| Formula | Symmetry | Functional | Remark | E_f [eV/atom] | measured |
|---|---|---|---|---|---|
| Cr4 W1 | I4/m | r²SCAN-L | doubtful: it includes the strain energy of another functional's geometry | 0.12 | - |
| W2Mo4AlGa | Pmmm | LAK | doubtful: it includes the strain energy of another functional's geometry | -0.14 | - |
| ordered TiNb0.5Ta0.5Co2Si2 | Pmm2 | DFT-PBEsol | - | -0.48 | - |
| HfPt3S8 | C2/m | DFT (r2SCAN) | doubtful: it includes the strain energy of another functional's geometry | -0.74 | - |
| C3 Mo1 Ta1 Ti2 | P-1 | DFT (r2SCAN) | - | -0.75 | - |
| Hf1 Nb2 P1 | Cmcm | DFT-PBEsol | - | -0.83 | - |
| Pd2AuZn3 | P4/mmm | PET-OMat-S (machine-learned potential) | - | -0.45 | - |
| monoclinic Y2O3 | C2/m | r²SCAN+rVV10 | - | -3.92 | Y2O3 (Ia-3): formation enthalpy = -1908.5 kJ/mol |
| Pb4 S1 Se4 Sn1 | R3m | DFT-PBEsol | - | -0.52 | - |
| Al1 Au2 Ca1 Ga1 | I-4m2 | DFT-PBEsol | - | -0.61 | - |
| Zn2In3 | P4/mbm | r²SCAN+SOC | doubtful: it includes the strain energy of another functional's geometry | 0.08 | - |
| Ba2 La1 O6 Rh1 | Fm-3m | MACE-MPA-0 (machine-learned potential) | - | -2.39 | - |
| Fe1 Pd2 Pt2 | Cm | DFT (r2SCAN) | - | -0.17 | - |
| Hf1 Pt3 Ti1 | Cmcm | DFT-PBEsol | - | -1.01 | - |
| CaGa2As2O7 | R32 | r²SCAN+D3(BJ) | - | -2.00 | - |
| ordered Mg0.8Zn0.2Se | I-4m2 | PET-OMat-S (machine-learned potential) | - | -1.14 | - |